DFT results

- amorphous In-Ga oxide (In:Ga = 2:1), Ga atom (neighbours O at 1.87, 1.88, 1.90 and 1.91 Å; nearest metal In at 3.14 Å; 4.4 Å from the defect) at an O vacancy (charge +1; the missing O was bonded to 4 In; nearest metals In at 2.1 Å, In at 2.2 Å, In at 2.3 Å, In at 2.7 Å and Ga at 3.6 Å): r2SCAN (remark: a learned potential made the glass; this form is never the stable one in HSE06) s-projected atomic spin population (PAW sphere) 0.003 electrons, α minus β p-electron population in the atom's PAW sphere 0.003 electrons, d component of the site-projected spin magnetisation (PAW sphere) 0.001 electrons
- a-GaZnO (Ga:Zn = 1:5), Zn atom (neighbours O at 1.92, 1.97 and 2.00 Å; nearest metal Zn at 2.91 Å; 2.0 Å from the defect) at an O vacancy (charge +1; the missing O was bonded to 4 Zn; nearest metals Zn at 1.5 Å, Zn at 2.0 Å, Zn at 2.0 Å, Zn at 2.9 Å and Zn at 3.5 Å): HSE06 on r²SCAN geometries (remark: a learned potential made the glass; this form is never the stable one in HSE06) s-projected atomic spin population (PAW sphere) 0.040 electrons, α minus β p-electron population in the atom's PAW sphere 0.046 electrons, d component of the site-projected spin magnetisation (PAW sphere) 0.007 electrons
- a-InGaZnO (In:Ga:Zn = 10:1:1), O atom (neighbours Ga at 1.85 Å (which has 4 O), Zn at 2.17 Å (5 O), In at 2.18 Å (5 O); H at 2.24 Å; 2.24 Å from the defect) at interstitial H (charge 0; as H on metal; nearest metals Zn at 1.8 Å, In at 2.4 Å, Ga at 2.7 Å, In at 3.0 Å and Ga at 3.1 Å): LAK on r²SCAN geometries (remark: a learned potential made the glass; this form is never the stable one in HSE06) s-projected atomic spin population (PAW sphere) 0.006 electrons, α minus β p-electron population in the atom's PAW sphere 0.165 electrons
- amorphous InGaZnO4, O atom (neighbours Ga at 1.87 Å (which has 3 O), Ga at 2.00 Å (5 O), In at 2.07 Å (4 O); 2.39 Å from the defect) at an O vacancy (charge +1; the missing O was bonded to 2 In, 1 Ga and 1 Zn; nearest metals Ga at 1.7 Å, In at 2.4 Å, Zn at 2.6 Å, In at 2.8 Å and Zn at 3.2 Å): r2SCAN (remark: a learned potential made the glass; this form is never the stable one in HSE06) s-projected atomic spin population (PAW sphere) 0.007 electrons, α minus β p-electron population in the atom's PAW sphere 0.062 electrons
- a-InGaZnO (In:Ga:Zn = 5:1:3), O atom (neighbours Zn at 1.93 Å (which has 3 O), In at 2.18 Å (5 O), In at 2.22 Å (5 O), In at 2.24 Å (5 O); 2.61 Å from the defect) at an O vacancy (charge +1; the missing O was bonded to 2 In and 2 Zn; nearest metals Zn at 2.0 Å, Zn at 2.0 Å, In at 2.5 Å, In at 2.7 Å and Zn at 2.8 Å): r2SCAN (remark: a learned potential made the glass; it may ionize in a larger cell; this form is never the stable one in HSE06) s-projected atomic spin population (PAW sphere) 0.005 electrons, α minus β p-electron population in the atom's PAW sphere 0.034 electrons
- a-GaZnO (Ga:Zn = 1:1), Zn atom (neighbours O at 1.85 and 2.00 Å; nearest metal Ga at 2.71 Å; 2.17 Å from the defect) with the most spin in its sphere at an O vacancy (charge +1; the missing O was bonded to 2 Ga and 1 Zn; nearest metals Ga at 1.9 Å, Zn at 2.2 Å, Ga at 2.9 Å, Ga at 3.0 Å and Ga at 3.6 Å): r2SCAN (remark: a learned potential made the glass; this form is never the stable one in HSE06) s-projected atomic spin population (PAW sphere) 0.081 electrons, α minus β p-electron population in the atom's PAW sphere 0.067 electrons, d component of the site-projected spin magnetisation (PAW sphere) 0.001 electrons
- a-InGaZnO (In:Ga:Zn = 1:1:4), O atom (neighbours Ga at 1.83 Å (which has 3 O), Zn at 1.94 Å (4 O), Zn at 1.99 Å (4 O), In at 2.53 Å (5 O); 2.96 Å from the defect) at an O vacancy (charge +1; the missing O was bonded to 1 Ga and 2 Zn; nearest metals Ga at 1.7 Å, Zn at 1.9 Å, Zn at 2.8 Å, Ga at 3.3 Å and Zn at 3.4 Å): r2SCAN (remark: a learned potential made the glass; this form is never the stable one in HSE06) s-projected atomic spin population (PAW sphere) 0.003 electrons, α minus β p-electron population in the atom's PAW sphere 0.059 electrons
- a-InGaO (In:Ga = 1:2), In atom (neighbours O at 2.05, 2.05, 2.13, 2.19 and 2.23 Å; nearest metal Ga at 3.11 Å; 4.66 Å from the defect) at an O vacancy (charge +1; the missing O was bonded to 3 Ga; nearest metals Ga at 1.8 Å, Ga at 2.3 Å, Ga at 2.7 Å, Ga at 2.9 Å and Ga at 3.0 Å): r2SCAN (remark: a learned potential made the glass; it may ionize in a larger cell; this form is never the stable one in HSE06) s-projected atomic spin population (PAW sphere) 0.005 electrons, α minus β p-electron population in the atom's PAW sphere 0.002 electrons, d component of the site-projected spin magnetisation (PAW sphere) 0.001 electrons